First-principles data

Sr2CuO2Br (R-3m) by r²SCAN+rVV10 → G-modulus 20 GPa, tensile modulus 55 GPa
rhombohedral Ba2AgO2Br (R-3m, rhombohedral) by r²SCAN+rVV10 → G-modulus 14 GPa, tensile modulus 38 GPa
cubic Ga27BiAs26 (F-43m, cubic) by DFT (PBEsol) → G-modulus 42 GPa, tensile modulus 104 GPa